| Compound | Space group | Functional | Bulk modulus [GPa] |
|---|---|---|---|
| BaSrW2O8 | I-4 | PBEsol | 66 |
| Lu4PdAuCu2 intermetallic | Pm, #6 | PBEsol | 93 |
| titanium molybdenum nitride (TiMo5N6) | I4/mmm, #139 | MACE-MPA-0 (machine-learned potential) | 229 |
| Pt2AuCu3Pd2 | Fmmm | EAM (force field) | 186 |